DFT results

We ran DFT-PBEsol on FrGaP [Immm] and found that its lowest optical phonon at the zone centre (negative if imaginary) is 32.99 cm⁻¹.